GGA-PBEsol gives the band of the bend of OH bonded to Si (mixed with the Si-O stretch of OH bonded to Si; motion of the slab's own bonds; the higher in wavenumber of 2 such; 2 modes per cell) at the reacting site before the step O-SiMe3* + MoO2Cl2 → O-MoO2Cl* + SiMe3Cl (earlier: SiMe3(NMe2) binds at O-H and loses NMe2 as HNMe2) on α-cristobalite SiO<sub>2</sub>(101) slab bearing 4.9 single silanols (≡Si-OH) per square nanometer of surface (1.6 nm² cell) (remark: not checked against measurements; rough, from few k-points) an infrared band strength per cell, summed over the two in-plane axes of 230 km/mol.